Calculations on Be2B2O5 (C2) with HSE yield a calculated band gap of 7.93 eV.
With r2SCAN+rVV10, we obtain for tetragonal Au4Bi2S (I4/mmm) a volume of 22.7 Å³ per atom.
Calculations on Ba4Sb2S (I-42d) with r2SCAN+rVV10 yield a bulk modulus of 30 GPa.
With r²SCAN, we obtain for the (001) surface of monoclinic Cs3Hg2SnBi (P21/m) an ionization potential of 3.03 eV.
Calculations on monoclinic NiPd8B (C2/m) with GGA-PBEsol yield a bulk modulus of 199 GPa.
Calculations on tetragonal Ga4AlAs5 (I-4) with a photovoltaic cell's simulation (drift-diffusion, with HSE06's gap and AMSET on r2SCAN's bands) yield a cell efficiency in sunlight of 19.5 %, a fill factor in sunlight of 81 %, a short-circuit current per watt in sunlight of 254 mA/W and an open-circuit voltage in sunlight of 0.94 V.
Calculations on monoclinic Al2HfTe5 (C2/m) with r2SCAN+rVV10 yield a density of 5.54 g/cm³, an energy above competing phases of 26 meV/atom, a cohesive energy of 4.01 eV/atom and a states at Fermi level of 0.11 per eV per atom.
Calculations on hexagonal KZnP (P63/mmc) with HSE06 with spin-orbit coupling yield an excess of the least direct gap over the band gap by HSE06 with spin-orbit coupling of 0.00 eV and a narrowing of HSE06's band gap by spin-orbit coupling of 0.02 eV.
With r²SCAN, we obtain for Ti2NbSb (P42/mmc) a net moment of 0.44 μB per atom.
Calculations on triclinic BaCr2SnS5 (P-1) with r²SCAN yield a volume of 24.6 Å³ per atom.
Calculations on NaTi2Ge2NOF18 (P1) with HSE yield a calculated least direct gap of 4.97 eV.
Calculations on tetragonal Mn2FeZn (P4/mmm) with r²SCAN yield a bulk modulus of 121 GPa.